DFT results

[DFT-r2SCAN] CoSi2 in Fm-3m, #225, interstitial Re (Re_i) diffusion: Bader charge of Re (at the transition state) = -0.99 e, magnetic moment of Re (at the transition state) = 0.03 μB, relaxation volume (at the transition state) = 14.8 Å³, shortest Re-Si distance (at the transition state) = 2.31 Å, shortest Re-Co distance (at the transition state) = 2.80 Å
[DFT-r2SCAN] NbSi2 in P6_222, #180, vacancy-mediated Re diffusion, on the Nb sublattice, in a pair with one Nb vacancy: Bader charge of Re (at the transition state) = -1.00 e, magnetic moment of Re (at the transition state) = 0 μB, relaxation volume (at the transition state) = 0.3 Å³, shortest Re-Si distance (at the transition state) = 2.31 Å
[DFT-r2SCAN] an extra Re atom in amorphous Ta50Si20N30, relaxed from the largest voids, mean over sites (remark: a learned potential made the glass): Bader charge of Re (at the easiest hop's saddle) = -0.64 e, Bader volume of Re (at the easiest hop's saddle) = 19.5 Å³, magnetic moment of Re (at the easiest hop's saddle) = 0 μB, distance from Re to its nearest atom (at the easiest hop's saddle) = 2.25 Å
[DFT-r2SCAN] substitutional Re on the Ta site in amorphous Ir45Ta55, average over sites (remark: a learned potential made the glass): Bader charge of Re = -0.52 e, Bader volume of Re = 17.2 Å³, magnetic moment of Re = 0 μB, distance from Re to its nearest atom = 2.61 Å